Crystal; System; Method; Remark; Tension-positive in-plane stress of the strain-matched bulk in the direction of the 5.29 Å cell edge [GPa]; Tension-positive in-plane stress of the strain-matched bulk at right angles to the 5.29 Å cell edge [GPa]; Bulk shear stress magnitude τ at the same strain (in-plane, along the 5.29 Å cell edge) [GPa]; Surface stress along the 5.29 Å cell edge (tensile positive) [N/m]; Surface stress perpendicular to the 5.29 Å cell edge (tensile positive) [N/m]; Unsigned shear surface stress along the cell's 5.29 Å side [N/m]
a free-standing (001) film of 6 cation layers cut from antipolar orthorhombic (Pbca) HfO2; indexed on a 10.0 × 5.2 × 5.0 Å cell, at +1.5% biaxial strain, bare; r2SCAN+rVV10; not checked against measurements; 8.06; 7.13; 0.01; -0.46; 0.11; 0.00